Formula  Space group  Case  Functional  Result
HfTaAl2  P3m1  -  PET-MAD-S 1.6 (machine-learned potential)  formation enthalpy -0.05 eV atom⁻¹
Sc2InGaSe6  R3  +2% biaxial strain in the (0001) plane  DFT-PBEsol  lattice parameter along the a axis 6.852 Å; unit-cell edge length c 17.70 Å; ρ_calc 5.180 g/cm3; average nearest-neighbor distance ⟨dNN⟩ 2.640 Å; shortest center-to-vertex distance in the Se coordination polyhedron 2.613 Å; distance from selenium to the furthest atom in its first coordination sphere 2.833 Å